First-principles data

Mg2S3SeSi (P1) | HSE06 (remark: doubtful) | hole effective mass (harmonic mean over directions): 1.276 m_0
CoIn2 (P4/mmm) | HSE06 (remark: without LO-TO splitting) | highest Γ-point phonon frequency: 229 1/cm
Cd3SSe4Sn2 (Imm2) | PBEsol (remark: without LO-TO splitting) | highest Γ-point phonon frequency: 292 1/cm
ordered Si0.5Ge0.5 (Fmmm), -1.5% biaxial strain in the (001) plane, other dimensions held | PET-OMAD-S (machine-learned potential) | total energy per atom referenced to zero strain: 5.553 meV atom⁻¹ | mean biaxial stress (tension positive): -2.723 GPa
Al4BSb5 (I-4) | HSE06 | calculated band gap E_g: 1.58 eV
rutile GeO2 (P42/mnm), +3% shear strain between [001] and [110] | HSE06 | lowest ω_opt(Γ) (< 0 if imaginary): 172.8 1/cm
CrTi2 (Cmcm), +2.4% uniaxial strain along [010], other dimensions held | r²SCAN (remark: without LO-TO splitting) | highest Γ-point phonon frequency: 273 1/cm
AuCs (Cmcm) | PBEsol | calculated band gap E_g: 0.00 eV; vs experiment: AuCs (Pm-3m): optical gap = 2.5 eV (strong excitonic absorption threshold, weaker absorption at lower energies, optical absorption)
Mn3Ni (Pm-3m) | HISS (remark: doubtful) | mean density of states in a window of roughly ±0.2 eV centred on E_F: 0.552 states/eV per atom | mean magnitude of the group velocity on the Fermi surface: 4.823 10⁵ m/s
K2Se4SnTh (P2/m) | PBEsol | electron effective mass: 0.81 m_0
Ge-III, +3.38% shear strain between [110] and [001] | HSE06 | calculated band gap E_g: 0.88 eV
CsNa2NbO4 (I-42m) | PBEsol | elastic modulus C33: 49.74 GPa | elastic modulus C44: 15.14 GPa | ν (Hill average): 0.303 | longitudinal sound velocity v_l (polycrystalline): 4.055 km/s | aggregate shear-wave velocity V_S: 2.154 km/s | Debye temperature from elastic constants: 275.1 K
Ba2ScO4 (I4/mmm) | r²SCAN (remark: doubtful) | intrinsic resistivity at 300 K: 78.2 micro-ohm cm
As2In4NP (P3m1) | GFN1-xTB (tight binding) | lowest ω_opt(Γ) (< 0 if imaginary): 16.84 1/cm
BePSb3Si2Zn (P1) | SG4 (remark: doubtful: it includes the strain energy of another functional's geometry) | heat of formation: 0.04 eV atom⁻¹
Ta2VSi2C5 (P3m1) | PBEsol (remark: without LO-TO splitting) | highest Γ-point phonon frequency: 788 1/cm
CsKMg4P4Rb2 (I4mm), -1% biaxial strain in the (100) plane | r²SCAN | c: 15.94 Å | D_calc: 2.933 g/cm^3 | nearest-neighbor distance averaged over all atoms: 2.905 Å | shortest Rb–X distance (X in the first shell): 3.458 Å | first-shell Rb bond distance (max.): 4.477 Å | relative change in the (100) interplanar spacing: 0.318 %
BaBi2In4 (C2/m) | N12 | volume: 29.9 Å³ per atom
AuS2Sb (Pm) | BEEF-vdW | volume: 30.9 Å³ per atom
As2Li3Y (P-3m1) | PBEsol | bulk modulus: 58 GPa
CdMg3Se6Zn2 (P3m1) | TPSSh | calculated band gap E_g: 2.07 eV
AgBiF4 (I41/amd), +2.4% biaxial strain in the (001) plane, other dimensions held | CAM-B3LYP | calculated band gap E_g: 8.13 eV
Fe3Y2Zn (R-3m) | HSE06 | magnetic moment: 1.25 μB/atom
NbCd3 (Pm-3m), on the lattice of NbIr3 | mBEEF | mean density of states in a window of roughly ±0.2 eV centred on E_F: 0.277 states/eV per atom | mean magnitude of the group velocity on the Fermi surface: 6.396 10⁵ m/s